Computed values

DFT-PBEsol predicts that tetragonal AlInYAs3 (space group I4mm, #107) has an enthalpy of formation of -0.51 eV per atom. DFT-PBE gives orthorhombic WTaO$_4$ (space group No. 65) an enthalpy of formation of -2.19 eV per atom.